First-principles data

Compound, Space group, Theory, Density ρ [g/cc], E_hull (compound itself excluded from the hull) [meV per atom], Cohesive energy of the solid [eV atom⁻¹], D(EF) [per eV per atom]
CaNi2Ga, Fm-3m, r2SCAN meta-GGA, 6.27, 299, 3.64, 0.71
BaTaSe3, P63/mmc, GGA-PBE, 6.88, 23, 4.88, 0.32